monoclinic Al2TeSSe (Cc, No. 9)
functional: GGA-PBEsol
longitudinal acoustic velocity (polycrystalline average): 3.532 km s⁻¹
vt (polycrystal): 2.065 km s⁻¹
Debye temperature from elastic constants: 224.8 K

cubic ordered SrTe0.75S0.25 (Pm-3m, No. 221)
functional: PBEsol+D3(BJ)
longitudinal acoustic velocity (polycrystalline average): 3.975 km s⁻¹
vt (polycrystal): 2.303 km s⁻¹
Debye temperature from elastic constants: 238.4 K

cubic PtSbAs (P213, No. 198)
functional: GGA-PBEsol
longitudinal acoustic velocity (polycrystalline average): 4.688 km s⁻¹
vt (polycrystal): 2.647 km s⁻¹
Debye temperature from elastic constants: 322.4 K

orthorhombic Hf2TiRu4Al (Pmmm, No. 47)
functional: GGA-PBEsol
longitudinal acoustic velocity (polycrystalline average): 5.623 km s⁻¹
vt (polycrystal): 3.057 km s⁻¹
Debye temperature from elastic constants: 410.4 K

InAl3GaBP6 (Cm)
functional: MACE-MPA-0 (machine-learned potential)
longitudinal acoustic velocity (polycrystalline average): 6.667 km s⁻¹
vt (polycrystal): 3.544 km s⁻¹
Debye temperature from elastic constants: 433.0 K

orthorhombic CoPtNi4 (Cmmm, No. 65)
functional: r²SCAN
longitudinal acoustic velocity (polycrystalline average): 5.493 km s⁻¹
vt (polycrystal): 2.945 km s⁻¹
Debye temperature from elastic constants: 433.7 K

orthorhombic Mn6Co5Ni (Immm, No. 71)
functional: GGA-PBEsol
longitudinal acoustic velocity (polycrystalline average): 6.543 km s⁻¹
vt (polycrystal): 3.631 km s⁻¹
Debye temperature from elastic constants: 537.5 K

B4As3P (P-43m)
functional: MACE-MPA-0 (machine-learned potential)
longitudinal acoustic velocity (polycrystalline average): 7.813 km s⁻¹
vt (polycrystal): 4.227 km s⁻¹
Debye temperature from elastic constants: 593.0 K